Calculations on As substituting for Ge in PdNiGe in P4/nmm (1 in 8) with r2SCAN meta-GGA yield a lattice constant a of 3.628 Å, a lattice constant c of 6.182 Å, a mean distance from the doped site to its 9 nearest neighbours of 2.512 Å and a change in volume per atom of 0.516 %.